Simulation summary

Te2Br in Cmmm, No. 65
functional: rev-vdW-DF2
net magnetic moment: 0.00 μB/atom